Calculated properties

* amorphous oxide of In and Ga in the atomic ratio 1:1, O atom (bonded to 2 In and 1 Ga; 2.61 Å from the defect) at interstitial H (charge +1; as a hydroxyl; nearest metals Ga at 2.4 Å, In at 2.6 Å, In at 2.6 Å, In at 2.7 Å and In at 2.9 Å): LAK on r²SCAN geometries (remark: such values missed their lab check; a learned potential made the glass) ¹⁷O NMR quadrupolar coupling parameter C_Q 4.57 MHz
* amorphous InGaZnO₄, O atom (bonded to 2 In and 1 Ga; 3.16 Å from the defect) at interstitial H (charge +1; as a hydroxyl; nearest metals Ga at 2.3 Å, In at 2.5 Å, Zn at 2.5 Å, In at 2.8 Å and In at 3.4 Å): LAK on r²SCAN geometries (remark: such values missed their lab check; a learned potential made the glass; includes a lasting rearrangement of the glass) ¹⁷O NMR quadrupolar coupling parameter C_Q -4.72 MHz
* amorphous In-Ga oxide (In:Ga = 1:2), O atom (bonded to 1 In and 2 Ga at 1.83 to 2.18 Å) (the lower in coupling of 2 such), defect-free, quenched sample 8: HSE06 on r²SCAN geometries (remark: such values missed their lab check; a learned potential made the glass) ¹⁷O NMR quadrupolar coupling parameter C_Q 4.47 MHz
* amorphous In-Ga-Zn-O (In:Ga:Zn = 3:1:2), O atom (bonded to 1 In, 1 Ga and 2 Zn; 2.91 Å from the defect) at an O vacancy (charge +2; the missing O was bonded to 2 In, 1 Ga and 1 Zn; nearest metals In at 2.0 Å, Ga at 2.1 Å, In at 2.6 Å, Zn at 2.8 Å and Zn at 3.2 Å): HSE06 on r²SCAN geometries (remark: such values missed their lab check; a learned potential made the glass; includes a lasting rearrangement of the glass) ¹⁷O NMR quadrupolar coupling parameter C_Q 3.73 MHz
* amorphous In-Ga-Zn oxide (In:Ga:Zn = 3:1:1), O atom (bonded to 1 In, 1 Ga and 1 Zn; 3.53 Å from the defect) at interstitial H (charge +1; as a hydroxyl; nearest metals Ga at 2.4 Å, In at 2.6 Å, Ga at 2.6 Å, In at 2.9 Å and In at 2.9 Å): LAK on r²SCAN geometries (remark: such values missed their lab check; a learned potential made the glass) ¹⁷O NMR quadrupolar coupling parameter C_Q 3.67 MHz
* amorphous In-Ga-Zn-O (In:Ga:Zn = 2:1:3), O atom (bonded to 1 In, 2 Ga and 1 Zn; 3.99 Å from the defect) at interstitial H (charge +1; as a hydroxyl; nearest metals Zn at 2.4 Å, In at 2.5 Å, Zn at 2.7 Å, In at 2.7 Å and Ga at 3.0 Å): r²SCAN (remark: such values missed their lab check; a learned potential made the glass; includes a lasting rearrangement of the glass) ¹⁷O NMR quadrupolar coupling parameter C_Q 2.97 MHz, η_Q 0.83
* amorphous In-Ga-Zn-O (In:Ga:Zn = 3:2:1), O atom (bonded to 2 In and 1 Ga; to 3 In and 1 Ga without the defect; 3.40 Å from the defect) at an O vacancy with one H 6.8 Å away (charge +1; as H on metal; the missing O was bonded to 2 In, 1 Ga and 1 Zn; the metals nearest to the vacant site are Zn at 1.9 Å, In at 1.9 Å, Ga at 2.3 Å, In at 2.5 Å and In at 3.4 Å): HSE06 on r²SCAN geometries (remark: such values missed their lab check; a learned potential made the glass; includes a lasting rearrangement of the glass) ¹⁷O NMR quadrupolar coupling parameter C_Q 5.05 MHz
* amorphous In-Ga-Zn-O (In:Ga:Zn = 1:4:1), O atom (bonded to 3 Ga; 3.48 Å from the defect) at an O vacancy holding two H (charge +2; as one H on metal and a hydroxyl; the missing O was bonded to 2 Ga and 1 Zn; nearest metals Ga at 1.9 Å, Ga at 2.2 Å, Zn at 2.6 Å, Ga at 3.0 Å and Ga at 3.6 Å): r²SCAN (remark: such values missed their lab check; a learned potential made the glass) ¹⁷O NMR quadrupolar coupling parameter C_Q 5.41 MHz, η_Q 0.43
* amorphous In-Ga-Zn-O (In:Ga:Zn = 5:1:6), O atom (neighbours Zn at 2.00 Å (which has 4 O), Zn at 2.06 Å (5 O), Zn at 2.06 Å (4 O), In at 2.14 Å (5 O); 3.92 Å from the defect) at an O vacancy holding one H (charge +1; as H on metal; the missing O was bonded to 1 In and 2 Zn; nearest metals Zn at 1.9 Å, Zn at 2.0 Å, In at 2.3 Å, Zn at 2.8 Å and Zn at 3.1 Å): r²SCAN (remark: such values missed their lab check; a learned potential made the glass; includes a lasting rearrangement of the glass) ¹⁷O NMR quadrupolar coupling parameter C_Q 3.71 MHz, η_Q 0.79
* amorphous Ga-Zn oxide (Ga:Zn = 1:1), O atom (bonded to 2 Ga and 1 Zn; to 3 Ga and 1 Zn without the defect; 3.05 Å from the defect) at an O vacancy (charge 0; the missing O was bonded to 2 Ga and 1 Zn; nearest metals Ga at 1.2 Å, Ga at 1.7 Å, Zn at 2.7 Å, Ga at 3.1 Å and Zn at 3.3 Å): r²SCAN (remark: such values missed their lab check; a learned potential made the glass) ¹⁷O NMR quadrupolar coupling parameter C_Q 4.23 MHz, η_Q 0.61
* amorphous In-Ga-Zn-O (In:Ga:Zn = 2:3:1), O atom (of a hydroxyl; neighbours In at 2.23 Å (which has 4 O), In at 2.28 Å (6 O), In at 2.40 Å (6 O); H at 0.978 Å; 0.98 Å from the defect) at an O vacancy holding two H (charge +2; as one H on metal and a hydroxyl; the missing O was bonded to 2 In and 1 Ga; nearest metals Ga at 1.8 Å, In at 2.1 Å, In at 2.5 Å, Ga at 2.9 Å and Zn at 3.1 Å): HSE06 on r²SCAN geometries (remark: such values missed their lab check; a learned potential made the glass) ¹⁷O NMR quadrupolar coupling parameter C_Q -4.84 MHz, η_Q 0.48
* amorphous In-Ga-Zn oxide (In:Ga:Zn = 1:3:6), O atom (bonded to 1 In, 1 Ga and 2 Zn at 1.89 to 2.36 Å), defect-free, quenched sample 6: HSE06 on r²SCAN geometries (remark: such values missed their lab check; a learned potential made the glass) ¹⁷O NMR quadrupolar coupling parameter C_Q 3.56 MHz
* amorphous oxide of In and Ga in the atomic ratio 2:1, O atom (bonded to 2 In and 1 Ga; 3.21 Å from the defect) at an O vacancy (charge +2; the missing O was bonded to 1 In and 2 Ga; nearest metals Ga at 2.1 Å, In at 2.2 Å, Ga at 2.6 Å, Ga at 2.8 Å and In at 3.6 Å): HSE06 on r²SCAN geometries (remark: such values missed their lab check; a learned potential made the glass; includes a lasting rearrangement of the glass; the sign means little, as η is near 1) ¹⁷O NMR quadrupolar coupling parameter C_Q -5.20 MHz
* amorphous oxide of In and Zn in the atomic ratio 1:3, O atom (bonded to 2 In and 2 Zn; 3.19 Å from the defect) at two interstitial H from a split H2 (charge 0; as one H on metal and a hydroxyl; the metals nearest to either H are Zn at 1.6 Å, Zn at 2.3 Å, Zn at 2.4 Å, Zn at 2.4 Å and Zn at 2.6 Å): HSE06 on r²SCAN geometries (remark: such values missed their lab check; a learned potential made the glass) ¹⁷O NMR quadrupolar coupling parameter C_Q 1.46 MHz
* amorphous In-Ga-Zn oxide (In:Ga:Zn = 1:3:2), O atom (bonded to 1 Ga and 3 Zn; 3.65 Å from the defect) at an O vacancy (charge 0; the missing O was bonded to 2 Ga and 1 Zn; nearest metals Ga at 1.5 Å, Ga at 1.6 Å, Zn at 1.9 Å, Ga at 3.5 Å and Zn at 3.5 Å): LAK on r²SCAN geometries (remark: such values missed their lab check; a learned potential made the glass) ¹⁷O NMR quadrupolar coupling parameter C_Q 3.86 MHz
* amorphous In-Zn oxide (In:Zn = 1:5), O atom (bonded to 4 Zn at 1.92 to 2.04 Å) (the higher in coupling of 2 such), defect-free, quenched sample 3: r²SCAN (remark: such values missed their lab check; a learned potential made the glass; the sign means little, as η is near 1) ¹⁷O NMR quadrupolar coupling parameter C_Q 1.16 MHz, η_Q 0.99